Calculated properties

At the DFT (LDA) level, CuAgB2S4 (I-4) shows a harmonic average of the effective mass of holes over crystal directions of 0.712 m_e, an enthalpy of mixing ΔH_mix from the I-42d end members CuBS2 and AgBS2 of 28.98 meV per atom and a frequency of the highest optical mode at Γ in the computed cell of 680.0 1/cm. According to GLLB-SC, CaS2 (I4/mcm, No. 140) has a harmonic average of the effective mass of holes over crystal directions of 0.532 m_e. According to rVV10, ZrTiSnS6 (P3m1) has a harmonic average of the effective mass of holes over crystal directions of 0.747 m_e. At the DFT-PBEsol level, Ca2CdWO6 (R3, No. 146) (remark: doubtful) shows a harmonic average of the effective mass of holes over crystal directions of 3.250 m_e. According to DFT-PBEsol, CsLuO2 (R-3m, No. 166) has a harmonic average of the effective mass of holes over crystal directions of 1.056 m_e, a GH of 52.08 GPa, a Young's modulus E in the Hill approximation of 131.4 GPa, an elastic modulus C11 of 202.4 GPa and an elastic modulus C12 of 54.21 GPa. At the r²SCAN+D3(BJ) level, B6Sb5P (P31m) shows a harmonic average of the effective mass of holes over crystal directions of 0.291 m_e, a frequency of the highest optical mode at Γ in the computed cell of 699.0 1/cm and an enthalpy of mixing ΔH_mix from the P63mc end members BP and BSb of 36.16 meV per atom. At the DFT-PBEsol level, TiSiC2 (Cm, No. 8) shows a harmonic average of the effective mass of holes over crystal directions of 1.544 m_e, a GH of 65.36 GPa, a Young's modulus E in the Hill approximation of 176.0 GPa, a ν (Hill average) of 0.347 and a polycrystalline longitudinal sound velocity of 8.816 km s⁻¹. According to DFT-PBEsol, NaZn2AlS4 (I-42m, No. 121) (remark: doubtful) has a harmonic average of the effective mass of holes over crystal directions of 0.531 m_e. According to DFT (LDA), CsZnGaF6 (P312, No. 149) (remark: doubtful) has a harmonic average of the effective mass of holes over crystal directions of 4.912 m_e. According to DFT-PBEsol, SrSF6 (C2, No. 5) has a harmonic average of the effective mass of holes over crystal directions of 3.756 m_e. According to DFT-PBEsol, MgCdZn2Se4 (P-42m) has a harmonic average of the effective mass of holes over crystal directions of 0.281 m_e, a GH of 20.36 GPa, a Young's modulus E in the Hill approximation of 54.54 GPa, an elastic modulus C11 of 71.30 GPa and an elastic modulus C12 of 47.89 GPa. According to optB88-vdW, Li4TeSeS4 (C2/m, No. 12) has a harmonic average of the effective mass of holes over crystal directions of 0.688 m_e.